Simulation summary

We ran r2SCAN+rVV10 on the reaction O-H* + InCp → O-In* + CpH (InCp = (cyclopentadienyl)indium) at a full inhibitor layer of (dimethylamino)trimethylsilane (bound by SiMe3(NMe2) + H* → SiC3H9* + C2H7N; 2.8 per nm²) on a-SiO2 with a surface OH coverage of 4.1 per nm² (cell footprint 1.45 nm²) (remark: one patch of a glass that a learned potential made; the slab has a lower form) and found that its Bader net atomic charge of the reacting O at the saddle point is -1.48 e, its Bader net atomic charge of the reacting H at the saddle point is 0.45 e, its Bader net atomic charge of the reacting In at the saddle point is 0.79 e and its Bader net atomic charge of the reacting C at the saddle point is -0.20 e.

When the aqueous cleavage of the Si-O bond of Si(OH)2-O in the ring Si(OH)2O(Si(OH)2O) (a cluster model of strained SiO2) by water (associative reaction in pure water with 3 more waters included explicitly) is calculated with LC-ωPBE-D3(BJ)/SMD//B3LYP-D4 (remark: this method missed its lab check; the change with temperature is unreliable), the per-bond log10 TST rate (rate in s⁻¹) in water alone at T = 80 °C is 9.5 and the per-bond log10 TST rate (rate in s⁻¹) in water alone at T = 160 °C is 8.7.

When carbon at the oxygen position (C_O) in zircon-type hafnium orthosilicate is calculated with HSE06, the luminescence band width at 300 K for capture of an electron by the defect with charge 0 is 0.74 eV.

When the gas-phase reaction FeCp2 + H2O → FeCp(OH) + CpH is calculated with r2SCAN-D4//PBE0-D3(BJ) (remark: not checked against measurements), the 298 K reaction enthalpy is 166.4 kJ/mol.

When an O atom (neighbours Ga at 1.86 Å (which has 5 O), Zn at 1.93 Å (4 O), Zn at 1.98 Å (5 O)) in non-crystalline InGaZnO4 (pristine structure from quench run 6, 1 eV line broadening, absolute energy scale set by the measured peak of ZnO) is calculated with r2SCAN with half a core hole (remark: not checked against measurements; a learned potential made the glass), the oxygen K-edge photoabsorption cross section at peak 1 of 3 is 1.18 Mb, the peak absorption cross section at the oxygen K edge (2nd peak out of 3) is 1.11 Mb and the O K-edge absorption cross section at the 3rd of 3 peaks is 0.46 Mb.

When the aqueous reaction HF + GeH(GeH3)2(SiH3) → GeHF(GeH3)2 + SiH4 (undissociated molecules at 1 mol/L in pure water, no explicit solvent) is calculated with ωB97M-V/C-PCM//B3LYP-D4 (remark: checked against only a few measurements), the reaction free energy at 25 °C is -27.2 kJ/mol.

When B on Si's site next to C on N's site in beta-Si3N4 (P63/m) (in its lowest form at each charge) is calculated with r2SCAN (remark: the supercell may bias an open shell's anisotropy; not checked against measurements), the ∂E^f/∂ε_biax, (001) plane, tensile ε > 0, q = +1, E_F = VBM is -207 meV/%, the lowest slope of formation energy vs. tensile strain among defect orientations, uniaxial stress along [100], charge +1, Fermi level at the valence band maximum is -82 meV/% and the max ∂E_form/∂ε for [100] uniaxial stress, tension positive, maximum taken over orientations, charge state q = +1, ε_F = VBM is -23 meV/%.

We ran optB88-vdW//rev-vdW-DF2 on the reaction Al(CH2CHCH2)(N(CH3)2)* → Al(N(CH3)2)* + CH2CHCH2* on Al/Rh-terminated RhAl(110) (remark: the same calculation in rev-vdW-DF2 missed its lab check) and found that its energy barrier for the surface reaction from the adsorbed initial state is 0.72 eV.

We ran r2SCAN on an interstitial O2 molecule in amorphous In-Ga-Zn oxide (In:Ga:Zn = 1:3:6) (charge -1, as a superoxide ion, with O bonded to Zn at 2.10 Å, Ga at 2.11 Å, and O bonded to Zn at 2.35 Å) (remark: a learned potential made the glass) and found that its d_O–O is 1.325 Å, its maximum harmonic wavenumber ν̃_max of the defect atoms, host held fixed is 1175 cm⁻¹ and its average net Bader charge on that O is -0.39 e.

We ran r2SCAN+rVV10 on rev-vdW-DF2 geometries on an ordered monolayer of the phosphonic acid C12H27O3P (R-PO(OH)2 → RPO3* + H2, R = dodecyl) on bare Co(0001) surface (Γ = 3.81 molecules nm⁻², 1/cell) (remark: not checked against measurements; uncertain by about 0.2 μB) and found that its FM slab spin moment difference, coated minus uncoated is 0.6 μB per molecule.

We ran ωB97M-V//ωB97X-D3(BJ) on the gas-phase dissociative electron attachment e⁻ + FeCpCl(CO) → FeCpCl⁻ + CO (remark: not checked against measurements; a ground state's spin is unsure) and found that its reaction threshold energy from thermochemistry at 0 K is -1.05 eV.

When MoO2Cl2 adsorbed on a full inhibitor layer of (dimethylamino)trimethylsilane (bound by SiMe3(NMe2) + H* → SiC3H9* + C2H7N; 2.7 per nm²), less one molecule per cell, on amorphous Al2O3 with 7.2 OH per nm² (1.11 nm² cell) is calculated with HSE06-D3(BJ)//r2SCAN+rVV10 (remark: not checked against measurements; one patch of a glass that a learned potential made; the slab has a lower form), the molecular ΔE_ads (negative for binding) is -1.59 eV.

When the Langmuir–Hinshelwood step cyclo[CH(O)CHCHCHCHCH](a) + O(a) → cyclo[CCHCHCH(O)CHCH](a) + OH(a) over Mo(110) is calculated with rev-vdW-DF2, the stretched C-H bond length in the TS geometry (bond breaking) is 1.63 Å, the H-O bond length in the transition state (forming bond) is 1.14 Å, the magnitude of the TS imaginary frequency with the slab atoms held fixed is 939 cm⁻¹, the Bader charge on the adsorbate in the transition state (net) is -2.52 e and the zero-point energy correction to the forward activation energy is -0.11 eV.

We ran r2SCAN+rVV10 on Si0.5Ge0.5(100)-(2×1), with one Cl on each dimer atom, after adsorbing 1.6 O per nm² (1.23 nm² cell) (remark: a rebuilt layer, which a real surface needn't reach; one random arrangement of the alloy) and found that its back bonds broken per computational cell is 2.

We ran r2SCAN on a periodically ordered alloy containing 1 Cd_Al per 8 Al lattice sites in aluminum nitride (#186) (hexagonal wurtzite, P3m1-symmetric Al7CdN8 cell with no net charge, stretched along [0001], free of lateral and shear stress) (remark: not checked against measurements; earlier instabilities weren't tested) and found that its solute-induced relative change in the host's ideal strength in tension is -21.2 %.

We ran LC-ωPBE-D3(BJ)/SMD//B3LYP-D4 with no outer waters and a literature proton hydration energy on H⁺ release from [Ca(NH3)(H2O)7]²⁺ yielding [Ca(NH3)(OH)(H2O)4]⁺ + 2 H2O in water (remark: the same calculation in ωB97M-V/SMD missed its lab check; the method's mean absolute error on like measurements is 4.1 log units) and found that its −log₁₀ K_a (T = 25 °C) is 14.3.